Computed values

Br$_2$Cs$_2$F$_2$Pd [Pmm2] / r2SCAN+rVV10 / hole mass along the a-axis: 2.1 mₑ / hole eff. mass (b direction): 12 mₑ
Br$_8$K$_3$MgNa$_3$ [R$\bar{3}$m] / r2SCAN+rVV10 / valence-band hole effective mass within the ab plane: 3.1 mₑ / hole mass parallel to the c-axis: 7.2 mₑ